Hf$_2$NbMo$_3$ intermetallic (R-3m)
functional: DFT-r2SCAN
density of states within about 0.2 eV of the Fermi level: 0.554 states/eV per atom
Drude plasma energy (mean over directions): 4.764 eV
Drude plasma energy (in the basal plane): 4.893 eV
Drude plasma energy (along c): 4.496 eV
resistivity times mean free path, ρλ (mean over directions): 12.91 10⁻¹⁶ Ω m²
resistivity times mean free path, ρλ (in the basal plane): 12.31 10⁻¹⁶ Ω m²

Mg$_6$ZnGa intermetallic (I4/mmm)
functional: DFT-r2SCAN
density of states within about 0.2 eV of the Fermi level: 0.347 states/eV per atom

La$_3$RuZn$_2$ intermetallic (P4/mmm), -2.4% biaxial strain in the (001) plane
functional: DFT-r2SCAN
density of states within about 0.2 eV of the Fermi level: 0.922 states/eV per atom
energy relative to the unstrained cell: 6.281 meV/atom
mean in-plane stress, positive in tension: -1.681 GPa

SnGeSi (P-3m1), +3% biaxial strain in the (0001) plane
functional: WC+SOC
density of states within about 0.2 eV of the Fermi level: 0.059 states/eV per atom

hafnium gallium antimonide Hf$_2$GaSb$_3$ (P-4m2), at 4.5 GPa
functional: HISS
density of states within about 0.2 eV of the Fermi level: 0.253 states/eV per atom

Ta$_5$W intermetallic (P-3m1), at 16 GPa
functional: rev-vdW-DF2
density of states within about 0.2 eV of the Fermi level: 1.040 states/eV per atom

scandium zirconium nitride ScZr$_2$N$_3$ (P-3m1), on the lattice of YZr2N3
functional: DFT-HSE06
density of states within about 0.2 eV of the Fermi level: 0.241 states/eV per atom

TaZr2TiN2 (Amm2)
functional: DFT (LDA)
density of states within about 0.2 eV of the Fermi level: 0.465 states/eV per atom

Nb$_5$Mo intermetallic (Cmmm), -2.4% uniaxial strain along [010]
functional: DFT-r2SCAN
density of states within about 0.2 eV of the Fermi level: 1.200 states/eV per atom
energy relative to the unstrained cell: 0.278 meV/atom
uniaxial stress, positive in tension: -0.680 GPa

Mn2CuMoO6 (R3)
functional: r²SCAN-L
density of states within about 0.2 eV of the Fermi level: 0.342 states/eV per atom
spin polarisation near the Fermi level: -75.98 %
largest spin moment on one atom: 4.054 μB

Ba$_3$MgAg$_2$ intermetallic (P4/mmm), on the lattice of Ca3MgAg2
functional: r²SCAN+SOC
density of states within about 0.2 eV of the Fermi level: 0.901 states/eV per atom

Zr$_2$Ni$_2$Sn intermetallic (Cmmm), +0.75% biaxial strain in the (010) plane
functional: DFT-PBEsol
density of states within about 0.2 eV of the Fermi level: 0.648 states/eV per atom
energy relative to the unstrained cell: 1.430 meV/atom
mean in-plane stress, positive in tension: 1.722 GPa

NbTaAl2 (Cmmm)
functional: BEEF-vdW
density of states within about 0.2 eV of the Fermi level: 0.482 states/eV per atom
mean Fermi velocity: 4.780 10⁵ m/s
Drude plasma energy (mean over directions): 5.373 eV
resistivity times mean free path, ρλ (mean over directions): 11.80 10⁻¹⁶ Ω m²

ScSbSe (P4/nmm)
functional: DFT-PBEsol
density of states within about 0.2 eV of the Fermi level: 0.403 states/eV per atom
Drude plasma energy (mean over directions): 5.168 eV
Drude plasma energy (in the basal plane): 6.224 eV
Drude plasma energy (along c): 1.626 eV
resistivity times mean free path, ρλ (mean over directions): 15.04 10⁻¹⁶ Ω m²
resistivity times mean free path, ρλ (in the basal plane): 10.53 10⁻¹⁶ Ω m²

CuO (copper(II) oxide) (P4$_2$/mmc), on the lattice of AgO
functional: r²SCAN+D4
density of states within about 0.2 eV of the Fermi level: 0.622 states/eV per atom
mean Fermi velocity: 2.716 10⁵ m/s

NbIrNiZn intermetallic (I-4m2)
functional: DFT-HSE06
density of states within about 0.2 eV of the Fermi level: 0.104 states/eV per atom

MnAgF6 (R-3), on the lattice of ReAgF6
functional: OFR2
density of states within about 0.2 eV of the Fermi level: 0.740 states/eV per atom
spin polarisation near the Fermi level: 99.40 %
largest spin moment on one atom: 2.443 μB

Sn3S2Se2Te2 (P3m1)
functional: HSE06+D3(BJ)
density of states within about 0.2 eV of the Fermi level: 0.108 states/eV per atom

PtNi$_2$Al intermetallic (I-4m2)
functional: DFT-HSE06
density of states within about 0.2 eV of the Fermi level: 0.282 states/eV per atom
spin polarisation near the Fermi level: -13.30 %
largest spin moment on one atom: 1.024 μB

HfTaNi6 (P-6m2)
functional: DFT-PBEsol
density of states within about 0.2 eV of the Fermi level: 0.466 states/eV per atom
shear modulus (Hill average): 94.53 GPa
Young's modulus (Hill average): 248.8 GPa
elastic constant C11: 378.2 GPa
elastic constant C12: 157.9 GPa
elastic constant C13: 139.3 GPa

MgSc$_2$Zr intermetallic (P4/mmm)
functional: DFT-HSE06
density of states within about 0.2 eV of the Fermi level: 0.721 states/eV per atom
mean Fermi velocity: 3.017 10⁵ m/s
shear modulus (Hill average): 38.02 GPa
Young's modulus (Hill average): 94.22 GPa
elastic constant C11: 128.5 GPa
elastic constant C12: 9.50 GPa

Y$_2$CoNiB$_2$N$_2$ (P-4m2)
functional: TPSS
density of states within about 0.2 eV of the Fermi level: 0.353 states/eV per atom

tantalum molybdenum zinc carbide Ta$_3$MoZn$_2$C$_2$ (P3m1)
functional: DFT-HSE06
density of states within about 0.2 eV of the Fermi level: 0.234 states/eV per atom

CdLa$_3$Y$_2$ intermetallic (P4/mmm)
functional: DFT (LDA)
density of states within about 0.2 eV of the Fermi level: 1.399 states/eV per atom

Cu$_3$In$_2$ intermetallic (P-3m1), on the lattice of Ag3In2
functional: HSE12
density of states within about 0.2 eV of the Fermi level: 0.246 states/eV per atom

TaCrC (P3m1), +1.5% biaxial strain in the (11-20) plane
functional: AM05
density of states within about 0.2 eV of the Fermi level: 0.450 states/eV per atom
mean Fermi velocity: 3.854 10⁵ m/s
energy relative to the unstrained cell: 8.749 meV/atom
mean in-plane stress, positive in tension: 7.937 GPa

BaCaCuAg intermetallic (Amm2)
functional: DFT-r2SCAN
density of states within about 0.2 eV of the Fermi level: 0.621 states/eV per atom
mean Fermi velocity: 4.426 10⁵ m/s
Drude plasma energy (mean over directions): 3.795 eV
resistivity times mean free path, ρλ (mean over directions): 18.30 10⁻¹⁶ Ω m²

SrMgZnGa$_2$ intermetallic (I-4m2), at 1 GPa
functional: HISS
density of states within about 0.2 eV of the Fermi level: 0.368 states/eV per atom

Ta$_2$CoAl$_3$ intermetallic (R-3m), +1% uniaxial strain along [11-20]
functional: DFT-PBEsol
density of states within about 0.2 eV of the Fermi level: 0.788 states/eV per atom
energy relative to the unstrained cell: 1.252 meV/atom
uniaxial stress, positive in tension: 2.729 GPa

CaNbB4 (P6/mmm)
functional: r²SCAN+rVV10
density of states within about 0.2 eV of the Fermi level: 0.312 states/eV per atom
Drude plasma energy (mean over directions): 4.542 eV
Drude plasma energy (in the basal plane): 5.036 eV
Drude plasma energy (along c): 3.340 eV
resistivity times mean free path, ρλ (mean over directions): 12.66 10⁻¹⁶ Ω m²
resistivity times mean free path, ρλ (in the basal plane): 10.83 10⁻¹⁶ Ω m²

Zr$_4$C$_2$TeSe (P-6m2)
functional: DFT-PBEsol
density of states within about 0.2 eV of the Fermi level: 0.217 states/eV per atom
shear modulus (Hill average): 107.5 GPa
Young's modulus (Hill average): 262.5 GPa
elastic constant C11: 275.3 GPa
elastic constant C12: 81.57 GPa
elastic constant C13: 101.6 GPa

calcium arsenide CaAs$_3$ (C2/m)
functional: DFT-r2SCAN
density of states within about 0.2 eV of the Fermi level: 0.059 states/eV per atom